Formula  Case  Functional  Remark  Result
fluorinated m-HfO2(001) with 7.6 bridging F/nm²  N atom (bonded to H and 2 Si) of intact adsorbed SiMe3(NHSiMe3), areal coverage of 0.95 per square nanometer  r2SCAN ΔSCF on r2SCAN+rVV10 geometries  not checked against measurements; one of several forms of this termination; the surface is metastable, as it has a lower form  core-level N 1s binding-energy shift relative to N bonded to H and 2 Si in gaseous SiMe3(NHSiMe3) 0.04 eV; initial-state part of the N 1s shift (relative to N bonded to H and 2 Si in gaseous SiMe3(NHSiMe3)) 0.93 eV; final-state (screening) part of the N 1s shift (relative to N bonded to H and 2 Si in gaseous SiMe3(NHSiMe3)) -0.89 eV
clean (10-10) surface of AlN  N atom (bonded to 2 C and Hf) of intact adsorbed Hf(NEtMe)4, areal coverage of 0.59 per square nanometer  PBEsol ΔSCF on r2SCAN+rVV10 geometries  not checked against measurements; partly dissociated, with a bond stretched by over 18%; at best metastable, as a reacted form is lower  nitrogen 1s core-level shift (CLS) from the N site with 2 C and one Hf as nearest neighbours in an isolated Hf(NEtMe)4 molecule 0.21 eV
Si3N4 on Si(001)  N atom (bonded to 3 Si at 1.65 to 1.78 Å; 2.8 Å from the defect's centre; 3.7 Å into the amorphous Si3N4 from the other interface) at an N vacancy (charge +1; 4.3 Å into the amorphous Si3N4 from the interface) in a stack  PBEsol ΔSCF on HSE06 geometries  atoms' shifts narrowly missed their lab check; one small model of the interface  N 1s BE shift vs. the same atom without the defect 1.21 eV; initial-state term of ΔE_B(N 1s) relative to the same atom in the defect-free model 1.42 eV; screening part of the defect-induced N 1s core-level shift (same atom, with vs. without the defect) -0.21 eV
β-Si3N4(0001) with 6.0 NH2 and 6.0 NH per nm²  N atom (in a molecule with no bond to the surface; bonded to 2 C and Si; accepting an H bond from N; one of 2 alike) of intact adsorbed SiH2(NEt2)2, coverage 0.67 per nm²  HSE06 ΔSCF on r2SCAN+rVV10 geometries  not checked against measurements  ΔE_B(N 1s) vs. N bonded to 2 C and Si in gas-phase SiH2(NEt2)2 -0.83 eV
hydroxylated m-ZrO2(-111) at a bridging OH coverage of 4.5 nm⁻²  N atom (bonded to 2 C and Zr, and to Zr of the surface; one of 2 alike) of intact adsorbed ZrCp(NMe2)3, areal coverage of 0.75 per square nanometer  HSE06 ΔSCF on r2SCAN+rVV10 geometries  not checked against measurements; partly dissociated, with a bond stretched by over 18%; a bond of the surface opens  N 1s BE shift relative to the average over 3 N atoms with 2 C and one Zr neighbor in free ZrCp(NMe2)3 molecules -0.25 eV